DFT results

Al(CH₃)₂Cl + Al(C₂H₅)₃ → Al(C₂H₅)(CH₃)₂ + Al(C₂H₅)₂Cl (gas-phase ligand exchange) was studied in ωB97X-D3(BJ), where its new Al–C bond length in the first product equals 1.96 angstrom, its MBO(Al–C) for the new bond in the first product equals 1.01, its Al Hirshfeld charge (first product) equals 0.58 e, its length of the newly formed Al–Cl bond in the second product equals 2.11 angstrom, its Mayer bond index for the Al-Cl bond formed in the second product equals 1.14 and its Hirshfeld charge at the Al center of the second product equals 0.56 e. A surface Ru atom (bonded to 9 Ru, and to 2 C of the adsorbate; 0.1 Å above the adsorbate-free surface's top heavy atom) beside intact adsorbed hexafluoroacetylacetone (enol) on bare Ru(0001) (coverage 0.99 per nm²) was studied in r2SCAN on r2SCAN+rVV10 geometries, where its atoms-in-molecules (AIM) charge on Ru in the ground state equals 0.07 e and its Bader charge on core-ionised Ru, counting the hole's positive charge equals -0.23 e.